Computed values

Within r²SCAN+rVV10, baddeleyite-type ZrO2(−111) with a CuZn(110) overlayer is found to have a spacing of 1.69 Å.